First-principles data

gamma-P₃N₅ in Imm2, No. 44, biaxially strained by -1.2% in the (001) plane
functional: DFT (PBEsol)
me*: 0.88 m_0

ordered Hf₀.₅Ti₀.₅NbC₂ in C2/m, No. 12, biaxially strained by -1% in the (100) plane
functional: r2SCAN meta-GGA
DOS within ~0.2 eV of EF: 0.310 states/eV per atom
strain energy: 4.344 meV/atom
average of the two in-plane principal stresses (tension taken as positive): -6.165 GPa